Simulation summary

Q: What does DD-PBE0 on HSE06 geometries give for the Ca-N pair (Ca_Al–N_O) in alpha-Al2O3 in R-3c, No. 167 (charge -1, spin 1/2, about C1 symmetry, nucleus: Al with 5 O at 1.88 to 1.97 Å and 1 N at 1.96 Å, 1.96 Å from the atom with the most spin)?
A: The ²⁷Al nuclear quadrupole coupling constant (NQCC) is -5.43 MHz and the net spin within the atom's Voronoi cell is -0.002 electrons.

Q: What does DFT-HSE06 give for the B-Zr pair (B_Al–Zr_Al) in AlN (charge 0, spin 1/2, about C1 symmetry, nucleus: Al with 4 N at 1.87 to 1.91 Å, 3.03 Å from the atom with the most spin)?
A: The ²⁷Al nuclear quadrupole coupling constant (NQCC) is -3.03 MHz, the quadrupole asymmetry parameter is 0.39, the net spin within the atom's Voronoi cell is 0.013 electrons, the s-projected spin magnetization within the atom's PAW sphere is 0.004 electrons and the d contribution to the site's PAW-sphere spin magnetisation is 0.005 electrons.